Simulation summary

Formula; Symmetry; Method; Result
La2Pt4Al3Sn; P-4m2; r²SCAN; "La 5d PDOS at EF (states/eV/La atom) 0.73; La 4f PDOS at EF (states/eV/La atom) 0.083; Pt 5d PDOS at EF (states/eV/Pt atom) 0.26; Al 3p PDOS at EF (states/eV/Al atom) 0.50; Sn 5s PDOS at EF (states/eV/Sn atom) 0.019; Sn 5p PDOS at EF (states/eV/Sn atom) 0.29"
La2 O1 Y2; P4/mmm, No. 123; r²SCAN+rVV10; "La 5d PDOS at EF (states/eV/La atom) 0.75; La 4f PDOS at EF (states/eV/La atom) 0.097; Y 4d PDOS at EF (states/eV/Y atom) 0.77; O 2p PDOS at EF (states/eV/O atom) 0.026"
La4CNF2; P2/m; r²SCAN; "La 5d PDOS at EF (states/eV/La atom) 0.60; La 4f PDOS at EF (states/eV/La atom) 0.099; C 2p PDOS at EF (states/eV/C atom) 0.057; N 2p PDOS at EF (states/eV/N atom) 0.028; F 2p PDOS at EF (states/eV/F atom) 0.026"
In5 Sr1 Zn2; Immm, No. 71; r²SCAN; "Sr 4d PDOS at EF (states/eV/Sr atom) 0.30; Zn 3d PDOS at EF (states/eV/Zn atom) 0.009; In 5s PDOS at EF (states/eV/In atom) 0.15; In 5p PDOS at EF (states/eV/In atom) 0.27"
As1 Ce1 S1; Pnma, No. 62; r²SCAN; "Ce 5d PDOS at EF (states/eV/Ce atom) 0.022; Ce 4f PDOS at EF (states/eV/Ce atom) 0.56; As 4s PDOS at EF (states/eV/As atom) 0.005; As 4p PDOS at EF (states/eV/As atom) 0.026; S 3p PDOS at EF (states/eV/S atom) 0.006"
HfZrTiNiPd3As4; Pm; r²SCAN; "Hf 5d PDOS at EF (states/eV/Hf atom) 0.11; Zr 4d PDOS at EF (states/eV/Zr atom) 0.13; Ti 3d PDOS at EF (states/eV/Ti atom) 0.30; Ni 3d PDOS at EF (states/eV/Ni atom) 0.14; Pd 4d PDOS at EF (states/eV/Pd atom) 0.056; As 4s PDOS at EF (states/eV/As atom) 0.003"
Ca1 Sc1 Zn4; F-43m, No. 216; r²SCAN; "Ca 3d PDOS at EF (states/eV/Ca atom) 0.49; Sc 3d PDOS at EF (states/eV/Sc atom) 1.08; Zn 3d PDOS at EF (states/eV/Zn atom) 0.010"
CsYInSe3; P21/m; r²SCAN+rVV10; "Y 4d PDOS at EF (states/eV/Y atom) 0.031; In 5s PDOS at EF (states/eV/In atom) 0.19; In 5p PDOS at EF (states/eV/In atom) 0.23; Se 4p PDOS at EF (states/eV/Se atom) 0.21"
Ge2 Nb2 Sc1; P4/mbm, No. 127; r²SCAN; "Sc 3d PDOS at EF (states/eV/Sc atom) 0.35; Nb 4d PDOS at EF (states/eV/Nb atom) 0.69; Ge 4s PDOS at EF (states/eV/Ge atom) 0.007; Ge 4p PDOS at EF (states/eV/Ge atom) 0.058"
C2 Fe1 Ta4; Cmcm, No. 63; r²SCAN; "Ta 5d PDOS at EF (states/eV/Ta atom) 0.42; Fe 3d PDOS at EF (states/eV/Fe atom) 0.86; C 2p PDOS at EF (states/eV/C atom) 0.092"
Au1 Ca2 Ge1; P21/m, No. 11; r²SCAN; "Ca 3d PDOS at EF (states/eV/Ca atom) 0.30; Au 5d PDOS at EF (states/eV/Au atom) 0.054; Ge 4s PDOS at EF (states/eV/Ge atom) 0.023; Ge 4p PDOS at EF (states/eV/Ge atom) 0.71"
Al5 Pt3 Y2; Cmc21, No. 36; r²SCAN; "Y 4d PDOS at EF (states/eV/Y atom) 0.67; Pt 5d PDOS at EF (states/eV/Pt atom) 0.18; Al 3p PDOS at EF (states/eV/Al atom) 0.35"